A H–vacancy defect pair (H_i–V_N) in wurtzite gallium(III) nitride [P6_3mc, #186] (charge +1, spin 1/2, about Cs symmetry, nucleus: Ga with 1 H at 1.79 Å and 3 N at 1.90 to 1.93 Å, 3.43 Å from the atom with the most spin) was studied in r2SCAN on HSE06 geometries (remark: this charge is never the stable one), where its quadrupole coupling eQVzz/h of ⁶⁹Ga equals 53.4 MHz and its net spin on the atom (in its Voronoi cell) equals 0.009 electrons.